Crystal; Symmetry; System; Functional; Remark; Result
BaMg2FeH8; P-3m1, #164; Mg-site Ga (Ga_Mg), 1-in-6 replacement; PBE0; -; calculated energy of the lowest unoccupied state relative to the highest occupied state 0.000 eV
Ga3Al2P4Sb; Cm, #8; -; PBEsol; doubtful; hole effective mass mh* harmonically averaged over directions 0.281 m_0
Hf2TaS4Se2; P-3m1, #164; S-site Te (Te_S) (site 1 of 2), Te doping level: 25%; r2SCAN+D3(BJ); -; "a-axis lattice constant 3.625 Å; unit cell dimension c 18.57 Å; doped-site bond distance d_avg, averaged over the 3 nearest neighbours 2.861 Å; ΔV_atom/V_atom 5.588 %"
BeCdSe2; Pmn21; (100) surface, 5.8 Å film; HISS; doubtful: it includes the strain energy of another functional's geometry; E_surf 0.39 J m-2
TmNi4Au; F-43m, #216; -; PBEsol; doubtful: the cells may be in different spin or electronic states, so their differences needn't come from the stated change; "D(E) averaged from about 0.4 eV below to about 0.4 eV above EF 2.240 states/eV per atom; DOS spin polarization near EF -59.04 %; largest on-site spin moment 1.576 μB"
MnFePt4Ga2; P4/mmm; Al substituting for Fe, 1 in 4; r2SCAN; -; "a-axis lattice constant 3.979 Å; unit cell dimension c 7.327 Å; doped-site bond distance d_avg, averaged over the 12 nearest neighbours 2.731 Å; ΔV_atom/V_atom 0.427 %"
La4Se3SO4; Cm, #8; -; PBEsol; doubtful; electron effective mass 0.43 m_0
Zr2NbPt9; P4/mmm, #123; neutral Nb-on-Pt antisite defect (Nb_Pt) (site 4 of 4), 24-atom cell, chemical potentials of the pure elements; HSE06; doubtful: it includes the strain energy of another functional's geometry; E_f 0.27 eV